Compound	System	Theory	Remark	Harmonic vibrational frequency (intensity-weighted average) [cm-1]
bare low-quartz SiO2(0001) closed by Si-O-Si bridges	band of the rock of CH3 bonded to Si (the highest in wavenumber of 3 such; 3 modes per cell) at the reacting site after the step SiMe3(NMe2) → SiMe3* + NMe2*, 1.4 nm² cell	rev-vdW-DF2	such values missed their lab check in r2SCAN+rVV10; the product may have lower forms	842